Computed values

Task: estimate the ωB97X-D3(BJ) result for the transition state of the gas-phase silylation Rh(hfac)(CO)2 + SiHCl3 → Rh(SiCl3)(CO)2 + Hhfac (singlet path, step 2 of 2; Hhfac: hexafluoroacetylacetone (enol), hfac: hexafluoroacetylacetonate).
Answer: hydrogen–oxygen distance for the bond that the reaction forms 1.80 Å and Mayer bond order (MBO) of the H–O bond created during the reaction 0.05

Task: estimate the ωB97X-D3(BJ) result for the reactant complex of the gas-phase protolysis MoO2(acac)2 + CH3OH → MoO2(CH3O)(acac) + Hacac (singlet; Hacac: acetylacetone (enol), acac: acetylacetonate).
Answer: hydrogen–oxygen distance for the bond that the reaction forms 1.89 Å and Mayer bond order (MBO) of the H–O bond created during the reaction 0.00

Q: What does ωB97X-D3(BJ) give for the gas-phase reaction MoCp2 + SiF(OH)(OSiH3)2 → MoH(OSiF(OSiH3)2)Cp2 (second reactant: a molecular model of a silanol beside a fluoride; surface modeled: silica)?
A: The d(H–O) of the broken bond in the product is 2.46 Å, the Mayer's bond order for the ruptured hydrogen-oxygen bond in the reaction product is 0.00, the d(Mo–H) of the new bond in the product is 1.66 Å, the Mayer bond order between the newly bonded Mo and H atoms in the product is 0.82, the d(Mo–O) of the new bond in the product is 2.08 Å and the Mayer bond order between the newly bonded Mo and O atoms in the product is 0.58.